Calculated properties

SevenNet-l3i5+D3(BJ) (machine-learned potential) gives InAlTe3 in Cmc21 a formation energy of -0.30 eV/atom.
r²SCAN+SOC predicts that LiAgSc2Se3Te in P1 (remark: doubtful: it includes the strain energy of another functional's geometry) has a formation energy of -1.30 eV/atom.
PET-OMat-S (machine-learned potential) predicts that ordered In0.4Ga0.4Al0.2P in I-4m2 has a formation energy of -0.37 eV/atom.
r²SCAN+SOC predicts that W7Cu in C2/m has a formation energy of 0.19 eV/atom.
DFT (LDA) gives WPdNi2 in I-4m2 a formation energy of -0.09 eV/atom.
r²SCAN+D3(BJ) predicts that La5YCl6 in Cm has a formation energy of -1.74 eV/atom.
DFT-r2SCAN gives Ca2AgInS4 in Cm a formation energy of -1.37 eV/atom.
PET-MAD-S 1.6 (machine-learned potential) gives PbZn4S4Te in R3m a formation energy of -0.75 eV/atom.
r²SCAN+rVV10 gives Co2B in I4/mcm a formation energy of -0.21 eV/atom.
BEEF-vdW gives MnFe2Rh in I4/mmm (remark: doubtful: it relaxed to a cell whose proportions differ from the given one's by over 8%) a formation energy of 0.07 eV/atom.
DFT-HSE06 predicts that CuScSe2 in P4/mmm (remark: doubtful: it includes the strain energy of another functional's geometry) has a formation energy of -1.13 eV/atom.
HSE06+D3(BJ) gives W2C3 in P63/mmc a formation energy of 0.54 eV/atom.
DFT-HSE06 predicts that Cs6B2S5O in Pm (remark: doubtful: it includes the strain energy of another functional's geometry) has a formation energy of -1.26 eV/atom.
DFT-r2SCAN gives LiZrRuP in F-43m a formation energy of -0.71 eV/atom.
BEEF-vdW predicts that CaTl2GeSe4 in I-42m has a formation energy of -0.78 eV/atom.
r²SCAN+rVV10 predicts that TaMoW3 in I4mm has a formation energy of -0.08 eV/atom.